Simulation summary

Within r²SCAN, K2LiPaO4 in P2/m is found to have a mean Bader charge (K) of 0.82 e, a mean Bader charge (Li) of 0.91 e, a mean Bader charge (Pa) of 2.83 e and a mean Bader charge (O) of -1.35 e.

Pd₂NiAl in Fm3̄m, No. 225 was studied in r²SCAN, where its mean Bader charge (Pd) equals -1.01 e, its mean Bader charge (Ni) equals 0.12 e and its mean Bader charge (Al) equals 1.90 e.